| Crystal | Space group | Case | Method | Remark | Result |
|---|---|---|---|---|---|
| bare amorphous InGaZnO<sub>4</sub> substrate | - | N atom (bonded to 2 C and Zr) of intact adsorbed Zr(NMe2)4, surface coverage 0.86 nm⁻² | r²SCAN on r²SCAN+rVV10 geometries | one small patch, and a learned potential made the glass; partly dissociated, with a bond stretched by over 18% | net Bader charge of the nitrogen atom in the ground state -1.29 e; q<sub>Bader</sub>(N) with the core hole (hole charge included) -1.21 e; Bader electrons gained by the adsorbate upon core-hole creation (overestimates the charge transfer) 0.25 |
| bare Cu(111) slab | - | N atom (bonded to 2 H and C, and to Cu of the surface) of intact adsorbed MeNH2, surface coverage 1.14 nm⁻² | r²SCAN on r²SCAN+rVV10 geometries | - | net Bader charge of the nitrogen atom in the ground state -1.17 e; q<sub>Bader</sub>(N) with the core hole (hole charge included) -1.27 e; Bader electrons gained by the adsorbate upon core-hole creation (overestimates the charge transfer) 0.44 |
| wurtzite gallium nitride | P6<sub>3</sub>mc, #186 | nitrogen-on-gallium antisite (N<sub>Ga</sub>), charge +2, atom: N with 3 N at 1.31 to 1.40 Å, part of the defect | r2SCAN | - | net Bader charge on N in the ground state 0.07 e |
| (101) surface of α-cristobalite SiO<sub>2</sub> with a single-silanol density of 4.9 nm⁻² | - | N atom (in C6H18N3Sn; bonded to 2 C and Sn; accepting an H bond from O; one of 2 alike) of the adsorbed product of the step O-H* + Sn(NMe2)4 → O-Sn(NMe2)3* + HNMe2, surface coverage 0.61 nm⁻² | r²SCAN on r²SCAN+rVV10 geometries | the product may have lower forms | net Bader charge of the nitrogen atom in the ground state -1.25 e; q<sub>Bader</sub>(N) with the core hole (hole charge included) -1.19 e; Bader electrons gained by the adsorbate upon core-hole creation (overestimates the charge transfer) 0.14 |
| β-Si3N4(0001) with 6.0 NH2 and 6.0 NH per nm² | - | surface N atom (bonded to H and Si, and to Hf of the adsorbate; accepting an H bond from N; 0.1 Å above the adsorbate-free surface's top heavy atom) beside the adsorbed product of the step N-H* + Hf(NEt2)4 → N-Hf(NEt2)3* + HNEt2, coverage 0.67 per nm² | r²SCAN on r²SCAN+rVV10 geometries | the product may have lower forms | net Bader charge of the nitrogen atom in the ground state -1.80 e; q<sub>Bader</sub>(N) with the core hole (hole charge included) -1.48 e |
| pristine TiN (100) facet | - | N atom (bonded to 2 C and Si, and to Ti of the surface) of intact adsorbed SiMe3(NMe2), surface coverage 0.86 nm⁻² | r²SCAN on r²SCAN+rVV10 geometries | the hole is probably overscreened in this small cell | q<sub>Bader</sub>(N) with the core hole (hole charge included) -1.31 e; Bader electrons gained by the adsorbate upon core-hole creation (overestimates the charge transfer) 0.41 |
| Mo(110)-(2×1)-O (θ = 1/2, 3-fold hollow sites) | - | N atom (bonded to 2 C and Hf; one of 2 alike) of intact adsorbed Hf(NMe2)4, surface coverage 0.89 nm⁻² | r²SCAN on r²SCAN+rVV10 geometries | partly dissociated, with a bond stretched by over 18%; at best metastable, as a reacted form is lower | net Bader charge of the nitrogen atom in the ground state -1.30 e; highest minus lowest initial-state N 1s core-level shift (CLS) among like atoms 0.07 eV |
| 4H-silicon carbide | - | complex of hydrogen at an interstitial site and nitrogen at an interstitial site (H<sub>i</sub>–N<sub>i</sub>), 4H polytype, charge 0, on the C site with 4 Si at 1.88 to 1.90 Å, atom: N with 1 C at 1.41 Å and 2 Si at 1.69 to 1.70 Å, part of the defect | r2SCAN | - | net Bader charge on N in the ground state -1.96 e |